Relaxed structures from a DFT study of N on Si's site near the interface of pseudomorphic Si0.75Ge0.25 on Si(001)

They can include metastable forms and reference structures, such as a clean host or a free molecule. Learned potentials proposed many of the starting structures, and made any amorphous part.

A periodic cell (Ge30NSi209, charge -1), relaxed in r2SCAN:
240
Lattice="12.174 0 0 0 12.174 0 0 0 32.9198" pbc="T T T"
Si 7.915 0.597 0.691
Si 11.564 1.852 0.697
Si 3.039 3.032 0.716
Si 6.681 4.286 0.693
Ge 10.344 5.474 0.716
Si 1.83 6.684 0.711
Si 5.47 7.924 0.709
Ge 9.121 9.133 0.716
Ge 0.629 10.308 0.694
Si 4.27 11.564 0.718
Ge 0.013 0.026 2.096
Si 3.659 1.217 2.088
Ge 7.309 2.444 2.09
Si 10.967 3.634 2.113
Si 2.405 4.853 2.07
Si 6.104 6.109 2.062
Si 9.749 7.31 2.125
Si 1.23 8.482 2.114
Si 4.858 9.741 2.094
Si 8.473 10.979 2.094
Ge 4.245 5.506 3.449
Si 7.907 6.718 3.447
Si 1.861 0.619 3.479
Si 5.467 1.807 3.473
Si 9.159 3.038 3.488
Si 0.597 4.285 3.472
Si 11.576 7.904 3.485
Si 3.038 9.145 3.475
Si 6.669 10.363 3.473
Ge 10.303 11.576 3.508
Si 7.291 8.527 4.805
Si 10.968 9.72 4.843
Si 2.464 10.985 4.839
Si 6.087 0.017 4.856
Si 9.716 1.254 4.909
Ge 1.205 2.447 4.883
Ge 4.864 3.639 4.89
Ge 8.526 4.889 4.868
Si 12.169 6.091 4.872
Si 3.609 7.332 4.854
Si 7.883 0.661 6.248
Si 1.815 6.704 6.237
Ge 5.474 7.902 6.224
Ge 9.127 9.098 6.221
Ge 0.614 10.386 6.238
Si 4.258 11.631 6.219
Si 11.527 1.845 6.287
Si 3.024 3.069 6.3
Si 6.698 4.272 6.282
Si 10.368 5.489 6.273
Si 3.651 1.245 7.637
Si 7.296 2.466 7.649
Si 2.421 4.904 7.639
Si 6.073 6.073 7.649
Si 1.2 8.519 7.601
Ge 4.877 9.804 7.622
Ge 8.529 10.993 7.638
Si 12.167 0.048 7.66
Si 10.948 3.675 7.657
Si 9.704 7.273 7.65
Si 1.827 0.654 9.008
Si 5.466 1.876 9.007
Si 9.115 3.078 9.028
Si 0.603 4.301 9.015
Si 4.25 5.473 9.01
Si 7.881 6.685 9.019
Ge 11.543 7.945 9.024
Ge 2.995 9.169 9.02
Si 6.702 10.376 9.033
Si 10.366 11.604 9.043
Ge 6.101 0.045 10.407
Si 9.715 1.249 10.38
Si 1.246 2.488 10.367
Si 4.855 3.673 10.404
Si 8.488 4.896 10.408
Si 0.016 6.108 10.408
Ge 3.649 7.299 10.431
Ge 7.282 8.536 10.44
Si 10.94 9.793 10.435
Si 2.366 11.011 10.398
Ge 11.574 1.853 11.74
Si 7.939 0.661 11.806
Si 3.031 3.082 11.78
Si 6.67 4.296 11.78
Ge 10.327 5.587 11.8
Si 1.8 6.707 11.81
Si 9.128 9.195 11.817
Si 0.592 10.378 11.794
Ge 4.204 11.596 11.8
Si 5.445 7.925 11.866
Si 7.293 2.482 13.143
Si 1.23 8.553 13.148
Si 12.153 0.023 13.153
Si 3.584 1.261 13.169
Ge 10.95 3.702 13.196
Si 2.447 4.901 13.162
Si 6.09 6.104 13.193
Si 9.739 7.433 13.24
Si 8.502 11.004 13.178
Ge 4.79 9.756 13.296
Si 1.783 0.605 14.529
Ge 5.449 1.841 14.543
Si 9.067 3.116 14.536
Si 0.641 4.324 14.533
Si 10.337 11.609 14.518
Si 4.255 5.516 14.554
Si 7.917 6.749 14.554
Ge 11.612 8.089 14.647
Si 6.709 10.379 14.582
Si 2.885 9.17 14.694
Ge 9.654 1.256 15.895
Ge 1.198 2.466 15.901
Si 4.855 3.696 15.932
Si 8.516 4.923 15.919
Si 7.41 8.581 15.935
Si 5.96 12.13 15.945
Ge 0.065 6.132 15.966
Si 3.655 7.323 15.952
Si 11.2 10.053 16.045
Si 2.039 10.99 16.046
N 0.39 10.962 16.828
Si 7.814 0.576 17.293
Si 11.526 1.831 17.278
Si 3.064 3.028 17.299
Si 6.697 4.28 17.278
Si 10.349 5.487 17.289
Si 5.535 7.943 17.27
Si 9.299 9.201 17.287
Si 4.07 11.489 17.282
Si 1.892 6.715 17.395
Si 0.046 11.999 18.291
Si 3.658 1.184 18.634
Si 7.292 2.433 18.633
Si 10.953 3.651 18.643
Si 6.101 6.1 18.641
Si 1.231 8.578 18.617
Si 8.505 10.941 18.645
Si 2.458 4.836 18.661
Si 9.796 7.325 18.653
Si 4.83 9.713 18.652
Si 1.783 0.472 19.857
Si 10.445 11.483 19.859
Si 5.482 1.797 19.997
Si 9.137 3.013 19.988
Si 0.619 4.221 20
Si 4.284 5.455 20.011
Si 7.946 6.692 19.985
Si 11.661 7.856 19.988
Si 3.031 9.034 20.01
Si 6.679 10.316 19.989
Si 9.809 1.145 21.27
Si 1.2 2.325 21.272
Si 8.534 4.846 21.347
Si 10.985 9.686 21.309
Si 2.45 10.902 21.314
Si 4.881 3.62 21.357
Si 0.009 6.038 21.371
Si 3.681 7.265 21.388
Si 7.31 8.497 21.358
Si 6.102 12.144 21.351
Si 7.967 0.559 22.664
Si 11.577 1.779 22.689
Si 3.027 2.975 22.664
Si 6.712 4.229 22.712
Si 10.358 5.434 22.723
Si 1.838 6.652 22.721
Si 5.504 7.87 22.736
Si 9.157 9.107 22.691
Si 0.621 10.316 22.688
Si 4.261 11.534 22.694
Si 7.343 2.388 24.043
Si 3.66 1.182 24.059
Si 10.964 3.602 24.068
Si 2.435 4.808 24.052
Si 6.111 6.047 24.088
Si 9.751 7.276 24.064
Si 1.225 8.493 24.064
Si 4.879 9.712 24.066
Si 8.543 10.924 24.062
Si 0.012 12.135 24.062
Si 1.834 0.582 25.427
Si 5.5 1.792 25.407
Si 9.144 3.003 25.434
Si 0.615 4.224 25.43
Si 4.264 5.432 25.419
Si 7.935 6.666 25.441
Si 11.574 7.888 25.43
Si 3.05 9.106 25.427
Si 6.707 10.325 25.423
Si 10.361 11.539 25.433
Si 9.749 1.187 26.805
Si 1.226 2.407 26.797
Si 4.888 3.616 26.783
Si 8.538 4.836 26.797
Si 0.008 6.059 26.79
Si 3.656 7.27 26.778
Si 7.315 8.498 26.791
Si 10.965 9.714 26.797
Si 2.443 10.933 26.793
Si 6.096 12.149 26.789
Si 5.482 7.887 28.143
Si 7.914 0.587 28.161
Si 11.575 1.808 28.165
Si 3.059 3.021 28.152
Si 6.703 4.237 28.155
Si 10.358 5.452 28.16
Si 1.834 6.676 28.152
Si 9.135 9.114 28.16
Si 0.617 10.33 28.157
Si 4.267 11.548 28.156
Si 3.659 1.202 29.525
Si 7.306 2.414 29.526
Si 10.966 3.635 29.534
Si 2.447 4.853 29.515
Si 6.086 6.066 29.515
Si 9.74 7.283 29.516
Si 1.227 8.505 29.519
Si 4.877 9.715 29.509
Si 8.524 10.941 29.526
Si 0.011 12.156 29.524
Si 1.833 0.598 30.891
Si 5.478 1.817 30.898
Si 9.129 3.029 30.889
Si 0.625 4.253 30.887
Si 4.261 5.469 30.891
Si 7.906 6.685 30.877
Si 11.567 7.897 30.872
Si 3.057 9.115 30.882
Si 6.692 10.336 30.883
Si 10.354 11.562 30.883
Si 8.498 4.858 32.237
Si 0.023 6.088 32.244
Si 7.278 8.505 32.241
Si 10.956 9.726 32.221
Si 2.476 10.951 32.24
Si 9.745 1.21 32.26
Si 1.224 2.429 32.256
Si 4.859 3.646 32.263
Si 3.653 7.296 32.264
Si 6.088 12.161 32.257

A periodic cell (Ge30NSi209, charge -1), relaxed in r2SCAN:
240
Lattice="12.174 0 0 0 12.174 0 0 0 32.9198" pbc="T T T"
Si 7.914 0.6 0.691
Si 11.562 1.854 0.695
Si 3.037 3.034 0.713
Si 6.679 4.288 0.693
Ge 10.342 5.475 0.72
Si 1.828 6.686 0.713
Si 5.47 7.927 0.709
Ge 9.121 9.135 0.717
Ge 0.628 10.31 0.694
Si 4.269 11.567 0.718
Ge 0.013 0.024 2.094
Si 3.66 1.215 2.087
Ge 7.311 2.442 2.09
Si 10.971 3.63 2.114
Si 2.408 4.849 2.069
Si 6.106 6.107 2.062
Si 9.75 7.307 2.127
Si 1.23 8.479 2.116
Si 4.857 9.738 2.094
Si 8.472 10.975 2.095
Si 7.913 6.701 3.449
Si 1.867 0.601 3.477
Si 5.473 1.789 3.471
Si 9.166 3.02 3.487
Si 0.609 4.264 3.472
Ge 4.253 5.488 3.451
Si 11.583 7.885 3.487
Si 3.044 9.127 3.477
Si 6.673 10.342 3.473
Ge 10.309 11.557 3.506
Si 7.296 8.502 4.809
Si 10.975 9.698 4.843
Si 2.471 10.963 4.839
Si 9.724 1.23 4.906
Ge 1.22 2.421 4.885
Ge 4.876 3.615 4.891
Ge 8.537 4.866 4.868
Si 0.01 6.064 4.871
Si 3.617 7.308 4.857
Si 6.093 12.166 4.853
Si 7.894 0.622 6.241
Si 1.83 6.662 6.243
Ge 5.485 7.862 6.231
Ge 9.138 9.063 6.221
Ge 0.626 10.347 6.238
Si 4.27 11.596 6.22
Si 11.543 1.803 6.283
Si 3.045 3.025 6.305
Si 6.716 4.233 6.282
Si 10.389 5.445 6.269
Si 7.311 2.417 7.644
Si 2.439 4.852 7.643
Si 9.728 7.228 7.637
Si 1.215 8.477 7.602
Ge 4.89 9.767 7.624
Ge 8.543 10.956 7.636
Si 0.009 0.006 7.66
Si 3.675 1.199 7.651
Si 10.966 3.623 7.654
Si 6.087 6.025 7.654
Si 1.846 0.598 9.012
Si 5.501 1.817 9.024
Si 9.137 3.001 9.019
Si 0.624 4.23 9.016
Si 4.271 5.396 9.021
Si 7.915 6.627 9.002
Ge 11.562 7.889 9.022
Ge 3.016 9.113 9.021
Si 6.719 10.333 9.033
Si 10.386 11.548 9.043
Si 9.742 1.18 10.393
Si 1.263 2.418 10.384
Si 4.866 3.592 10.435
Si 8.498 4.815 10.376
Si 0.033 6.038 10.392
Ge 3.676 7.231 10.421
Ge 7.331 8.484 10.408
Si 10.966 9.736 10.435
Si 2.392 10.954 10.399
Ge 6.149 12.167 10.439
Ge 11.599 1.763 11.764
Si 3.039 2.972 11.823
Si 6.705 4.218 11.779
Ge 10.334 5.477 11.755
Si 1.825 6.618 11.789
Si 5.51 7.841 11.813
Si 9.155 9.141 11.817
Si 0.624 10.304 11.795
Ge 4.231 11.544 11.801
Si 8.004 0.577 11.859
Si 1.265 8.461 13.119
Si 7.327 2.414 13.16
Ge 10.957 3.621 13.191
Si 2.454 4.817 13.167
Si 6.122 6.035 13.174
Si 9.724 7.313 13.159
Ge 4.905 9.68 13.207
Si 0.018 12.104 13.184
Si 3.571 1.141 13.251
Si 8.614 10.927 13.264
Ge 5.468 1.786 14.549
Si 0.653 4.192 14.534
Si 4.289 5.434 14.525
Si 7.933 6.692 14.544
Ge 11.588 7.917 14.521
Si 9.1 3.034 14.565
Si 3.034 9.052 14.551
Si 6.749 10.339 14.581
Si 1.766 0.429 14.653
Si 10.482 11.487 14.66
Si 4.869 3.647 15.931
Si 8.528 4.873 15.918
Ge 0.047 6.027 15.91
Si 3.72 7.259 15.89
Si 7.437 8.546 15.926
Ge 9.72 1.191 15.954
Ge 1.183 2.357 15.954
Si 2.177 10.662 16.03
Si 5.988 12.097 15.952
Si 11.339 9.723 16.068
N 0.818 9.751 16.832
Si 7.827 0.571 17.307
Si 3.053 3.032 17.293
Si 6.697 4.27 17.278
Si 10.337 5.49 17.293
Si 1.892 6.701 17.269
Si 5.548 7.937 17.253
Si 9.312 9.197 17.289
Si 4.086 11.489 17.279
Si 11.529 1.814 17.4
Si 1.175 8.703 18.286
Si 7.283 2.438 18.643
Si 2.437 4.873 18.64
Si 6.092 6.106 18.63
Si 9.742 7.332 18.636
Si 4.877 9.744 18.63
Si 12.162 12.125 18.624
Si 3.606 1.194 18.652
Si 10.933 3.685 18.659
Si 8.551 10.971 18.663
Si 11.614 8.049 19.856
Si 2.944 9.214 19.858
Si 1.738 0.666 19.988
Si 5.445 1.837 19.99
Si 9.107 3.067 20.009
Si 0.597 4.307 19.998
Si 4.252 5.511 19.988
Si 7.908 6.729 19.993
Si 6.699 10.369 19.989
Si 10.357 11.659 20.009
Si 0.017 6.199 21.274
Si 3.579 7.378 21.27
Si 10.943 9.794 21.313
Si 2.409 11.01 21.31
Si 6.08 0.024 21.354
Si 9.708 1.257 21.386
Si 1.208 2.486 21.367
Si 4.854 3.68 21.351
Si 8.508 4.904 21.352
Si 7.287 8.55 21.354
Si 7.886 0.649 22.734
Si 11.552 1.873 22.717
Si 3.03 3.092 22.724
Si 6.679 4.294 22.712
Si 10.361 5.551 22.662
Si 1.812 6.746 22.692
Si 5.422 7.96 22.665
Si 9.13 9.165 22.694
Si 0.596 10.384 22.687
Si 4.235 11.593 22.691
Si 6.047 6.133 24.045
Si 12.163 0.033 24.063
Si 3.638 1.248 24.063
Si 7.279 2.473 24.086
Si 10.953 3.717 24.05
Si 2.424 4.922 24.069
Si 9.729 7.342 24.06
Si 1.202 8.565 24.062
Si 4.848 9.774 24.059
Si 8.513 10.985 24.068
Si 1.815 0.638 25.428
Si 5.455 1.855 25.439
Si 9.125 3.089 25.419
Si 0.599 4.303 25.429
Si 4.245 5.518 25.434
Si 7.89 6.729 25.408
Si 11.554 7.945 25.428
Si 3.029 9.163 25.429
Si 6.682 10.371 25.423
Si 10.34 11.595 25.43
Si 6.075 0.023 26.791
Si 9.733 1.255 26.786
Si 1.207 2.468 26.789
Si 4.849 3.683 26.795
Si 8.5 4.902 26.785
Si 12.162 6.121 26.798
Si 3.641 7.339 26.797
Si 7.294 8.547 26.788
Si 10.947 9.768 26.795
Si 2.426 10.987 26.794
Si 7.905 0.633 28.149
Si 11.559 1.853 28.157
Si 3.031 3.07 28.16
Si 6.681 4.28 28.155
Si 10.33 5.5 28.152
Si 1.818 6.722 28.16
Si 5.472 7.933 28.155
Si 9.121 9.152 28.155
Si 0.603 10.37 28.157
Si 4.253 11.586 28.16
Si 12.172 0.022 29.518
Si 3.645 1.24 29.523
Si 7.291 2.451 29.52
Si 10.945 3.675 29.525
Si 2.426 4.893 29.523
Si 6.071 6.102 29.52
Si 9.725 7.321 29.518
Si 1.214 8.545 29.524
Si 4.867 9.755 29.517
Si 8.515 10.981 29.518
Si 1.823 0.621 30.888
Si 5.47 1.839 30.895
Si 9.118 3.051 30.886
Si 0.606 4.278 30.887
Si 4.251 5.491 30.894
Si 7.897 6.707 30.88
Si 11.558 7.92 30.875
Si 3.05 9.137 30.886
Si 6.689 10.363 30.883
Si 10.347 11.585 30.879
Si 8.492 4.875 32.238
Si 0.013 6.107 32.247
Si 7.273 8.525 32.241
Si 10.949 9.745 32.221
Si 2.469 10.97 32.24
Si 6.083 0.007 32.258
Si 9.738 1.227 32.258
Si 1.215 2.447 32.253
Si 4.854 3.662 32.262
Si 3.646 7.313 32.267

A periodic cell (Ge30NSi209, charge -1), relaxed in r2SCAN:
240
Lattice="12.174 0 0 0 12.174 0 0 0 32.9198" pbc="T T T"
Si 7.914 0.599 0.691
Si 11.563 1.854 0.696
Si 3.038 3.033 0.714
Si 6.681 4.287 0.693
Ge 10.344 5.475 0.719
Si 1.83 6.684 0.711
Si 5.471 7.926 0.709
Ge 9.122 9.135 0.716
Ge 0.629 10.309 0.694
Si 4.269 11.566 0.718
Ge 0.013 0.026 2.095
Si 3.66 1.216 2.088
Ge 7.31 2.443 2.09
Si 10.969 3.633 2.114
Si 2.408 4.851 2.07
Si 6.106 6.109 2.062
Si 9.75 7.309 2.127
Si 1.231 8.48 2.115
Si 4.858 9.739 2.094
Si 8.473 10.978 2.094
Si 7.91 6.711 3.45
Si 1.864 0.611 3.479
Si 5.47 1.799 3.474
Si 9.163 3.031 3.489
Si 0.604 4.276 3.473
Ge 4.25 5.497 3.451
Si 11.581 7.895 3.487
Si 3.041 9.136 3.477
Si 6.672 10.353 3.473
Ge 10.307 11.569 3.508
Si 7.294 8.517 4.809
Si 10.973 9.71 4.844
Si 2.467 10.975 4.839
Si 6.091 0.005 4.856
Si 9.721 1.245 4.91
Ge 1.213 2.435 4.886
Ge 4.871 3.627 4.894
Ge 8.532 4.879 4.871
Si 0.003 6.078 4.872
Si 3.613 7.32 4.857
Si 7.889 0.644 6.247
Si 1.823 6.683 6.243
Ge 5.479 7.883 6.229
Ge 9.134 9.083 6.222
Ge 0.62 10.368 6.24
Si 4.264 11.615 6.22
Si 11.535 1.828 6.289
Si 3.034 3.048 6.306
Si 6.708 4.255 6.286
Si 10.38 5.469 6.274
Si 3.663 1.223 7.646
Si 7.307 2.444 7.65
Si 2.429 4.878 7.647
Si 9.718 7.253 7.645
Si 1.209 8.5 7.604
Ge 4.882 9.787 7.625
Ge 8.538 10.977 7.639
Si 0.001 0.029 7.663
Si 10.958 3.653 7.663
Si 6.079 6.051 7.655
Si 1.836 0.628 9.013
Si 5.484 1.848 9.016
Si 9.128 3.042 9.031
Si 0.614 4.268 9.028
Si 4.26 5.438 9.022
Si 7.9 6.658 9.01
Ge 11.554 7.92 9.026
Ge 3.004 9.144 9.025
Si 6.711 10.356 9.033
Si 10.377 11.578 9.047
Ge 6.128 0.021 10.423
Si 9.732 1.215 10.395
Si 1.254 2.451 10.384
Si 4.859 3.633 10.421
Si 8.495 4.86 10.396
Si 0.026 6.081 10.409
Ge 3.66 7.269 10.434
Ge 7.306 8.511 10.423
Si 10.954 9.766 10.439
Si 2.378 10.986 10.403
Si 7.973 0.617 11.836
Ge 11.591 1.798 11.769
Si 3.036 3.028 11.804
Si 6.687 4.259 11.78
Ge 10.331 5.54 11.783
Si 1.81 6.675 11.816
Si 5.479 7.889 11.842
Si 9.14 9.168 11.816
Si 0.607 10.345 11.803
Ge 4.219 11.576 11.799
Si 7.314 2.45 13.149
Si 3.579 1.2 13.216
Ge 10.954 3.664 13.194
Si 2.45 4.862 13.166
Si 6.102 6.071 13.182
Si 9.73 7.382 13.209
Si 1.245 8.522 13.157
Si 8.563 10.96 13.224
Si 0.003 12.141 13.196
Ge 4.841 9.726 13.252
Ge 5.462 1.823 14.545
Si 0.648 4.259 14.535
Si 4.264 5.487 14.542
Si 7.92 6.714 14.549
Si 1.793 0.499 14.611
Si 9.09 3.068 14.551
Ge 11.589 8.023 14.606
Si 2.957 9.152 14.642
Si 6.728 10.36 14.576
Si 10.412 11.514 14.611
Ge 9.699 1.208 15.915
Ge 1.21 2.409 15.918
Si 4.863 3.683 15.929
Si 8.521 4.888 15.916
Ge 0.037 6.081 15.931
Si 3.67 7.313 15.913
Si 7.385 8.55 15.923
Si 6.01 12.13 15.941
Si 11.213 9.868 16.117
Si 2.162 10.854 16.091
Si 7.845 0.57 17.301
Si 11.574 1.715 17.314
Si 3.052 3.078 17.296
Si 6.696 4.275 17.279
Si 10.349 5.439 17.292
Si 1.843 6.811 17.311
Si 5.514 7.945 17.264
Si 9.254 9.158 17.273
N 0.598 10.36 17.27
Si 4.127 11.529 17.264
Si 1.147 8.773 18.462
Si 0.068 11.917 18.455
Si 3.642 1.218 18.633
Si 7.295 2.431 18.633
Si 10.97 3.589 18.636
Si 2.422 4.929 18.636
Si 6.088 6.106 18.631
Si 9.756 7.297 18.634
Si 4.854 9.753 18.633
Si 8.524 10.931 18.646
Si 1.781 0.545 19.907
Si 11.613 7.968 19.912
Si 2.978 9.158 19.922
Si 10.409 11.532 19.919
Si 5.47 1.823 19.992
Si 9.132 3.026 19.99
Si 0.608 4.262 19.982
Si 4.258 5.494 19.991
Si 7.92 6.701 19.988
Si 6.688 10.341 19.994
Si 9.773 1.183 21.308
Si 1.203 2.393 21.294
Si 4.863 3.656 21.344
Si 8.524 4.865 21.34
Si 0.011 6.124 21.3
Si 3.615 7.335 21.31
Si 10.95 9.73 21.331
Si 2.441 10.963 21.332
Si 7.296 8.519 21.355
Si 6.092 12.173 21.351
Si 7.938 0.597 22.688
Si 11.569 1.821 22.69
Si 3.028 3.021 22.679
Si 6.696 4.259 22.702
Si 10.358 5.499 22.681
Si 1.82 6.7 22.693
Si 5.452 7.918 22.691
Si 9.13 9.13 22.705
Si 0.608 10.348 22.691
Si 4.26 11.565 22.704
Si 10.961 3.659 24.043
Si 2.426 4.859 24.042
Si 3.652 1.216 24.063
Si 7.315 2.426 24.052
Si 6.076 6.089 24.054
Si 9.737 7.304 24.064
Si 1.212 8.524 24.062
Si 4.866 9.739 24.066
Si 8.525 10.954 24.069
Si 0.002 12.171 24.061
Si 1.826 0.608 25.427
Si 5.484 1.823 25.418
Si 9.137 3.046 25.414
Si 0.607 4.261 25.419
Si 4.252 5.47 25.413
Si 7.907 6.694 25.42
Si 11.562 7.915 25.428
Si 3.039 9.131 25.426
Si 6.695 10.346 25.426
Si 10.351 11.567 25.43
Si 9.741 1.223 26.79
Si 1.216 2.437 26.788
Si 4.87 3.649 26.782
Si 8.518 4.866 26.784
Si 12.172 6.086 26.789
Si 3.648 7.298 26.782
Si 7.305 8.519 26.789
Si 10.956 9.74 26.794
Si 2.435 10.957 26.791
Si 6.085 12.172 26.79
Si 5.476 7.907 28.146
Si 7.91 0.61 28.153
Si 11.567 1.831 28.157
Si 3.046 3.045 28.151
Si 6.692 4.256 28.151
Si 10.344 5.473 28.151
Si 1.826 6.696 28.152
Si 9.128 9.131 28.157
Si 0.61 10.349 28.156
Si 4.26 11.566 28.157
Si 0.004 0.002 29.519
Si 3.652 1.221 29.522
Si 7.298 2.432 29.521
Si 10.956 3.654 29.527
Si 2.437 4.871 29.517
Si 6.08 6.082 29.515
Si 9.734 7.3 29.514
Si 1.221 8.523 29.519
Si 4.872 9.733 29.51
Si 8.52 10.96 29.52
Si 1.828 0.61 30.888
Si 5.474 1.827 30.894
Si 9.124 3.04 30.885
Si 0.616 4.265 30.886
Si 4.257 5.479 30.891
Si 7.903 6.695 30.876
Si 11.564 7.907 30.872
Si 3.054 9.125 30.883
Si 6.691 10.349 30.881
Si 10.351 11.573 30.88
Si 8.495 4.866 32.237
Si 0.019 6.097 32.245
Si 7.276 8.515 32.24
Si 10.954 9.735 32.219
Si 2.473 10.96 32.239
Si 9.742 1.218 32.258
Si 1.22 2.438 32.254
Si 4.857 3.653 32.262
Si 3.651 7.304 32.264
Si 6.086 12.17 32.256
